Simulation summary

PBEsol gives rhombohedral Lu6MoO12 (space group R-3) (remark: doubtful) a conduction-band effective mass of 2.48 m₀.